DFT results

## Pt2Fe (11-20) surface (P63/mmc), film thickness 8.6 Å
HSEsol results
calculated band gap: 0.0 eV

## ordered Na0.8Li0.2I (100) surface (Immm), film thickness 8.9 Å
HLE16 results
electron affinity: 2.2 eV

## Bi2LaSb2 (Cmcm)
r²SCAN results
remark: doubtful: it includes the strain energy of another functional's geometry
formation energy: -0.5 eV/atom

## EuHBr (P4/nmm)
GGA-PBEsol results
calculated widest gap near the Fermi level: 0.217 eV
calculated gap between filled and empty levels: 0.217 eV

## AsS2 (P21)
r2SCAN+rVV10 results
formation energy: -0.2 eV/atom

## Al2InPAs2 (P3m1), neutral Al monovacancy (site 3 of 4), 48-atom cell, μi = μi(pure element)
HSE results
remark: doubtful: it includes the strain energy of another functional's geometry
formation energy: 5.2 eV

## Nb10Ta (100) surface (C2/m), film thickness 16.2 Å
HSE12s results
work function: 4.0 eV

## SbSe2 (R-3m), sheet, 2 layers
rVV10 results
remark: doubtful: the result may have an error that comes from the set-up or the analysis
work function: 5.6 eV

## UReO6 (P4/mmm)
HISS results
remark: doubtful: it includes the strain energy of another functional's geometry
energy of mixing from UO3 and ReO3 in the Pm-3m structure: 178.1 meV/atom

## ordered Ta0.875Nb0.125C (P2/m), B on the C site (site 4 of 4), sublattice concentration 1/16
HSE results
density of states within about 0.4 eV of the Fermi level: 0.263 states/eV per atom

## MgSc5Cu3Ni3 (Imm2)
HSE results
volume: 16 Å³/atom

## Al2Ga3InP6 (C222), Pb on the Al site, sublattice concentration 1/4
HSE results
calculated widest gap near the Fermi level: 0.931 eV
calculated gap between filled and empty levels: 0.000 eV

## Ga6N3P2As (Pm), neutral P monovacancy (site 1 of 2), 24-atom cell, μi = μi(pure element)
r2SCAN+D4 results
formation energy: 2.8 eV

## zircon-type HfSiO4, Ge on the O site, sublattice concentration 1/24
HSE results
calculated gap between filled and empty levels: 2.292 eV

## Ti2N2S (P63/mmc)
DFT-LDA results
density of states within about 0.4 eV of the Fermi level: 0.063 states/eV per atom

## Sb6Se4Te5 (P-1), neutral H interstitial, 30-atom cell, from the pure elements
rVV10 results
formation energy: 0.8 eV

## AlTi3C (R-3m), Pd on the Al site, sublattice concentration 1/7
HSE results
density of states within about 0.4 eV of the Fermi level: 0.428 states/eV per atom

## In4As3Sb (P1), neutral As-on-Sb antisite, 32-atom cell, from the pure elements
GGA-PBEsol results
formation energy: -0.3 eV

## Al4Ni4CoTi (Cm)
mBEEF results
density of states within about 0.2 eV of the Fermi level: 0.452 states/eV per atom

## KICl2 (R-3m), neutral H interstitial, 28 atoms per supercell
HSE results
calculated widest gap near the Fermi level: 1.813 eV
calculated gap between filled and empty levels: 1.813 eV
net spin moment of the cell: 1 μB
largest spin moment on one atom: 0.336 μB

## NaRbO (100) surface (P4/nmm), film thickness 6.1 Å
HSE results
surface energy: 0.4 J/m2

## MoScO4F (C2/m)
PET-OMAD-S (machine-learned potential) results
bulk modulus: 28 GPa

## AlGa2PtLa (Imm2)
HSE results
density of states within about 0.2 eV of the Fermi level: 0.384 states/eV per atom

## Cs2KIrH6 (Fm-3m)
PET-MAD-S 1.6 (machine-learned potential) results
shear modulus (Hill average): 13.89 GPa
Young's modulus (Hill average): 34.74 GPa
elastic constant C11: 40.80 GPa
elastic constant C12: 14.44 GPa
elastic constant C44: 14.38 GPa
Poisson's ratio (Hill average): 0.251